First-principles data

compound  space group  case  functional  mean distance to the nearest neighbour [Å]  distance between the film's outermost nuclei [Å]  shortest distance between two atoms [Å]
nickel hafnium arsenide (NiHfAs2)  Pnma, no. 62  (001) surface plane, 13.0 Å thick layer  r2SCAN  2.444  11.97  2.353